Q: What does r2SCAN give for In2AsP(001) with a Ni2Ge overlayer?
A: The γ_int is 0.892 J/m².

Q: What does a dielectric-dependent hybrid+SOC give for the interface of KxAg1−xNbO3 (x = 0.5) with KTaxSb1−xO3 (x = 0.5), coherently strained to (001)-oriented SrTiO3 (remark: this method failed a lab check: barrier for electrons)?
A: The conduction band offset (KTa0.5Sb0.5O3 relative to K0.5Ag0.5NbO3) is 1.80 eV.

Task: estimate the r2SCAN+rVV10 result for cubic BaF2(110) on orthorhombic BeAl2O4(010).
Answer: work of separation W_sep 1.04 J/m², shortest distance across the interface 1.77 angstrom and interface dipole potential -1.51 eV

Task: estimate the r2SCAN+rVV10 with HSE06 band edges result for orthorhombic Ca2SiO4(100) deposited on monoclinic La2SiO5(100).
Answer: valence band offset (Ca2SiO4 relative to La2SiO5) -0.251 eV and conduction band offset (Ca2SiO4 relative to La2SiO5) -0.563 eV